Calculated properties

| formula | symmetry | functional | ρ_calc [g/cm^3] | decomposition energy (negative if stable) [meV atom⁻¹] | atomisation energy per atom [eV per atom] | DOS at the Fermi level [per eV per atom] |
|---|---|---|---|---|---|---|
| Na2B3C3 | P6_3/mcm | r²SCAN | 2.27 | 102 | 5.50 | 0.23 |